Calculated properties

HSE06 on r2SCAN geometries predicts that a Zn atom (neighbours O at 1.94 and 1.99 Å; H at 1.59 and 1.74 Å; nearest metal Zn at 2.83 Å; 1.59 Å from the defect) at an O vacancy holding two H (charge 0; as two H on metals; the missing O was bonded to 4 Zn; nearest metals Zn at 1.7 Å, Zn at 2.0 Å, Zn at 2.5 Å, Zn at 3.1 Å and Zn at 3.4 Å) in amorphous In-Zn-O with In:Zn = 1:3 (remark: such values missed their lab check; a learned potential made the glass; includes a lasting rearrangement of the glass) has an electric quadrupole interaction constant C_Q(⁶⁷Zn) of 15.1 MHz and a η (EFG) of 0.72.
LAK on r2SCAN geometries predicts that a Zn atom (bonded to 4 O; 3.78 Å from the defect) at an O vacancy (charge +2; the missing O was bonded to 2 In and 1 Ga; nearest metals Ga at 2.3 Å, In at 2.5 Å, In at 2.6 Å, Zn at 2.9 Å and In at 3.1 Å) in non-crystalline In–Ga–Zn oxide with [In]:[Ga]:[Zn] = 3:2:1 (remark: such values missed their lab check; a learned potential made the glass; the sign means little, as η is near 1) has an electric quadrupole interaction constant C_Q(⁶⁷Zn) of -20.5 MHz.
r2SCAN with semicore states predicts that a Zn atom (bonded to 4 O at 1.91 to 2.07 Å) in amorphous In-Zn-O with In:Zn = 2:1 (quenched structure 3, no defects) (remark: such values missed their lab check; a learned potential made the glass) has an electric quadrupole interaction constant C_Q(⁶⁷Zn) of -16.0 MHz.
LAK on r2SCAN geometries gives a Zn atom (with a share of the trapped electrons; neighbours O at 1.90 and 2.13 Å; nearest metal Zn at 2.38 Å; 1.71 Å from the defect) at an O vacancy with one H 4.0 Å away (charge -1; as H on metal; the missing O was bonded to 1 Ga and 2 Zn; the metals nearest to the vacant site are Zn at 1.4 Å, Zn at 1.7 Å, Ga at 2.1 Å, Ga at 3.1 Å and Zn at 3.2 Å) in amorphous Ga-Zn oxide (Ga:Zn = 1:2) (remark: such values missed their lab check; a learned potential made the glass; metals trap two of the electrons, and in HSE06 such forms are almost never as stable as charge +1; the sign means little, as η is near 1) an electric quadrupole interaction constant C_Q(⁶⁷Zn) of 42.0 MHz and a η (EFG) of 0.93.
r²SCAN predicts that a Zn atom (neighbours O at 1.90, 1.98 and 2.12 Å; H at 1.75 Å; nearest metal In at 3.04 Å; 1.75 Å from the defect) at interstitial H (charge -1; as H on metal; nearest metals Zn at 1.8 Å, In at 1.8 Å, Zn at 3.2 Å, Ga at 3.4 Å and Ga at 3.7 Å) in non-crystalline In–Ga–Zn oxide with [In]:[Ga]:[Zn] = 4:1:1 (remark: such values missed their lab check; a learned potential made the glass; usually not the lowest form at this charge; includes a lasting rearrangement of the glass) has an electric quadrupole interaction constant C_Q(⁶⁷Zn) of -29.2 MHz and a η (EFG) of 0.71.
HSE06 on r2SCAN geometries predicts that a Zn atom (bonded to 4 O; to 5 O without the defect; 2.18 Å from the defect) at an O vacancy (charge 0; the missing O was bonded to 2 In and 2 Zn; nearest metals In at 1.5 Å, Zn at 1.8 Å, Zn at 2.2 Å, Ga at 3.0 Å and In at 3.1 Å) in non-crystalline In–Ga–Zn oxide with [In]:[Ga]:[Zn] = 1:1:4 (remark: such values missed their lab check; a learned potential made the glass) has an electric quadrupole interaction constant C_Q(⁶⁷Zn) of -7.5 MHz.
HSE06 on r2SCAN geometries gives a Zn atom (bonded to 4 O and 1 H; to 4 O without the defect; 2.19 Å from the defect) at interstitial H (charge -1; as H on metal; nearest metals Zn at 1.6 Å, In at 1.9 Å, Zn at 2.2 Å, In at 3.2 Å and In at 3.2 Å) in amorphous In-Zn-O with In:Zn = 1:1 (remark: such values missed their lab check; a learned potential made the glass; usually not the lowest form at this charge) an electric quadrupole interaction constant C_Q(⁶⁷Zn) of -14.5 MHz.
LAK on r2SCAN geometries gives a Zn atom (bonded to 4 O; 2.90 Å from the defect) at an O vacancy holding one H (charge +1; as H on metal; the missing O was bonded to 2 In and 1 Zn; nearest metals In at 2.0 Å, Zn at 2.1 Å, In at 2.1 Å, Zn at 2.9 Å and Ga at 3.6 Å) in amorphous In-Ga-Zn oxide (In:Ga:Zn = 2:1:2) (remark: such values missed their lab check; a learned potential made the glass) an electric quadrupole interaction constant C_Q(⁶⁷Zn) of 14.6 MHz.
LAK on r2SCAN geometries predicts that a Zn atom (neighbours O at 1.83, 1.89 and 1.99 Å; nearest metal Zn at 2.82 Å; 2.47 Å from the defect) at an O vacancy (charge +2; the missing O was bonded to 1 Ga and 3 Zn; nearest metals Zn at 2.0 Å, Zn at 2.5 Å, Zn at 2.8 Å, Zn at 2.8 Å and Ga at 3.0 Å) in non-crystalline In–Ga–Zn oxide with [In]:[Ga]:[Zn] = 1:3:6 (remark: such values missed their lab check; a learned potential made the glass; includes a lasting rearrangement of the glass) has an electric quadrupole interaction constant C_Q(⁶⁷Zn) of 49.5 MHz and a η (EFG) of 0.66.
HSE06 on r2SCAN geometries gives a Zn atom (neighbours O at 1.94, 2.04 and 2.06 Å; H at 1.62 Å; nearest metal In at 3.02 Å; 1.62 Å from the defect) at an O vacancy holding one H (charge -1; as H on metal; the missing O was bonded to 1 In, 1 Ga and 2 Zn; nearest metals Ga at 2.0 Å, Zn at 2.1 Å, Zn at 2.1 Å, In at 2.5 Å and Ga at 3.3 Å) in amorphous In-Ga-Zn oxide (In:Ga:Zn = 3:1:2) (remark: such values missed their lab check; a learned potential made the glass; it may ionize in a larger cell; metals trap two of the electrons, and in HSE06 such forms are almost never as stable as charge +1) an electric quadrupole interaction constant C_Q(⁶⁷Zn) of 25.9 MHz and a η (EFG) of 0.63.
LAK on r2SCAN geometries gives a Zn atom (bonded to 4 O and 1 H; to 4 O without the defect; 1.77 Å from the defect) at an O vacancy with one H 2.6 Å away (charge -1; as H on metal; the missing O was bonded to 2 In and 2 Zn; the metals nearest to the vacant site are In at 1.6 Å, In at 2.0 Å, Zn at 2.2 Å, Zn at 2.3 Å and Ga at 3.4 Å) in low-density a-InGaZnO4 (ρ = 5.24 g/cm³) (remark: such values missed their lab check; a learned potential made the glass; metals trap two of the electrons, and in HSE06 such forms are almost never as stable as charge +1) an electric quadrupole interaction constant C_Q(⁶⁷Zn) of 31.6 MHz.
LAK on r2SCAN geometries predicts that a Zn atom (bonded to 4 O; 3.60 Å from the defect) at an O vacancy holding two H (charge 0; as two H on metals; the missing O was bonded to 2 Ga and 2 Zn; nearest metals Ga at 2.2 Å, Ga at 2.4 Å, Zn at 2.5 Å, Zn at 2.6 Å and Ga at 3.6 Å) in amorphous Ga-Zn-O with Ga:Zn = 2:1 (remark: such values missed their lab check; a learned potential made the glass) has an electric quadrupole interaction constant C_Q(⁶⁷Zn) of 26.3 MHz.
LAK on r2SCAN geometries predicts that a Zn atom (bonded to 4 O; 3.81 Å from the defect) at an O vacancy holding one H (charge -1; as H on metal; the missing O was bonded to 4 Zn; nearest metals Zn at 1.6 Å, Zn at 1.7 Å, Zn at 1.7 Å, Zn at 2.2 Å and Zn at 3.5 Å) in amorphous Ga-Zn-O with Ga:Zn = 1:5 (remark: such values missed their lab check; a learned potential made the glass; metals trap two of the electrons, and in HSE06 such forms are almost never as stable as charge +1) has an electric quadrupole interaction constant C_Q(⁶⁷Zn) of -33.3 MHz.
LAK on r2SCAN geometries gives a Zn atom (bonded to 4 O; 3.82 Å from the defect) at an O vacancy (charge +2; the missing O was bonded to 2 In and 1 Zn; nearest metals Zn at 2.1 Å, In at 2.4 Å, In at 2.8 Å, Zn at 3.1 Å and Zn at 3.1 Å) in amorphous In-Ga-Zn oxide (In:Ga:Zn = 2:1:3) (remark: such values missed their lab check; a learned potential made the glass; includes a lasting rearrangement of the glass) an electric quadrupole interaction constant C_Q(⁶⁷Zn) of -15.8 MHz.
HSE06 on r2SCAN geometries gives a Zn atom (bonded to 4 O; 3.50 Å from the defect) at interstitial H (charge -1; as a hydroxyl; nearest metals Ga at 2.3 Å, Zn at 2.4 Å, In at 3.0 Å, Ga at 3.1 Å and In at 3.1 Å) in amorphous In-Ga-Zn oxide (In:Ga:Zn = 1:1:2) (remark: such values missed their lab check; a learned potential made the glass; it may ionize in a larger cell; metals trap two of the electrons, and in HSE06 such forms are almost never as stable as charge +1) an electric quadrupole interaction constant C_Q(⁶⁷Zn) of -14.7 MHz.
LAK on r2SCAN geometries gives a Zn atom (bonded to 4 O at 1.90 to 1.97 Å) in amorphous In-Zn oxide (In:Zn = 1:5) (defect-free, quenched sample 6) (remark: such values missed their lab check; a learned potential made the glass) an electric quadrupole interaction constant C_Q(⁶⁷Zn) of 21.2 MHz.